Simulation summary

Crystal; Symmetry; Functional; Heat of formation [eV/atom]
BaAg5; F-43m; HSE; -0.11